Calculated properties

| Formula | Space group | Case | Functional | Result |
|---|---|---|---|---|
| 2H-tungsten disulfide | P63/mmc | Va_S–O_S center | r2SCAN | transition level above valence band (0/-1) 0.87 eV |
| Re2TeSeS2 | P-1 | - | r2SCAN+rVV10 | volume 21.0 Å³ per atom |